First-principles data

| Crystal | Space group | Case | Theory | Remark | Result |
|---|---|---|---|---|---|
| CaZrSeO6 | P312, #149 | ε_biax = +0.8% in the (11-20) plane | PET-OMAD-S+D3(BJ) (machine-learned potential) | - | energy relative to the unstrained cell 0.766 meV/atom; mean in-plane stress, positive in tension 1.201 GPa |
| Bi2TeSeS | C2/m | - | HSE06+D3(BJ) | - | calculated smallest direct gap 0.647 eV |
| SrVSbO6 | P-1, #2 | ordered, space group P-1, 67% unlike pairs | SCAN+rVV10 | doubtful | hole mass (harmonic mean over directions) 2.288 m_e |
| MgScAu4Zn2 | R-3m | R-3m order with 50% unlike pairs | v2-sregTM | - | density of states within about 0.4 eV of the Fermi level 0.374 states/eV per atom |